Calculated properties

Within r2SCAN, the (110) surface of Mg2RuO4 (P4122) (ending in half a plane of Mg over Mg2Ru2O6) is found to have an outer atoms move out from slab middle (Mg) of -0.96 Å.
A randomly mixed alloy of Al$_{0.933}$Rh$_{0.067}$P (#216) was studied in HSE06, where its computed band gap equals 0.60 eV.